The reaction Ti* + 4 F* + 3 H(Me2amd)(g) → Ti vacancy + TiF(Me2amd)3(g) + 3 HF(g) (Me2amd = N,N'-dimethylacetamidinate) at a top Ti atom (originally bonded to 4 O and 2 F) on fluorinated anatase TiO2(101), with 10.3 F per nm² (1.16 nm² cell) was studied in ωB97M-V//r2SCAN+rVV10 (remark: r2SCAN+rVV10 missed its lab check on which materials etch), where its ΔE_rxn per atom removed (overall reaction) equals 5.32 eV.

Within ωB97M-V/SMD//B3LYP-D4, the fourth intermediate in the aqueous cleavage of the Si-O bond of SiF3-OSiH3 (a cluster model of SiO2) by H3PO4 (2 further explicit waters, etchant at 1 mol/L, associative path; at this point: adduct) is found to have a bond order (Wiberg) of the Si–O linkage to the departing fragment of 0.36, a charge of the central Si in Knizia's intrinsic atomic orbital scheme of 1.95 e and a q_IAO(leaving O) of -0.80 e.